Q: What does PBE0-D3(BJ) give for the gas-phase reaction TaF2 → TaF + F (remark: a ground state's spin is unsure)?
A: The Ta-L bond length in the reactant (L = leaving ligand, bound through F) is 1.874 Å, the total Wiberg-Mayer bond order to the leaving ligand is 0.84, the relaxed force constant of the bond that breaks is 443 N/m, the Σq_Bader over the atoms of the leaving ligand, reactant state is -0.73 e and the electronic dissociation energy to unrelaxed fragments is 676 kJ mol⁻¹.